Computed values

Task: estimate the PBEsol on HSE06 geometries result for a tungsten interstitial defect in wurtzite GaN (charge +1, spin 1/2, about Cs symmetry, nucleus: Ga with 4 N at 1.89 to 1.98 Å and 1 W at 2.71 Å, 2.71 Å from the atom with the most spin) (remark: the isotropic part lacks core polarization).
Answer: gallium-69 contact hyperfine constant 3.21 MHz and ⁶⁹Ga anisotropic hyperfine parameter b (A∥ = a + 2b) 3.29 MHz